DFT results

When Sc2MnSiN4 (space group P-6m2) is calculated with PBE, the ΔEf is -0.8 eV per atom.